Simulation summary

compound & case & method & effective number of nearest neighbors of Sc & average bond length l$_{av}$ of Sc [Å] & effective number of nearest neighbors of Hf & average bond length l$_{av}$ of Hf [Å] & effective number of nearest neighbors of Zr & average bond length l$_{av}$ of Zr [Å] \\
\hline
Sc-doped antipolar orthorhombic Pbca Hf$_{0.5}$Zr$_{0.5}$O$_{2}$ with 6.25% Sc on the cation sites and 1.56% charge-compensating O vacancies on the O sites & epitaxial constraint: polar phase (111), biaxial strain +3%, orientation of lowest energy for this phase, 1 SQS, Hf$_{15}$Zr$_{15}$Sc$_{2}$O$_{63}$ & r2SCAN+rVV10 & 6.2 & 2.164 & 6.7 & 2.149 & 6.6 & 2.162 \\